compound  space group  method  E_form [eV atom⁻¹]
BeB12H12  P42/m  r²SCAN  -0.17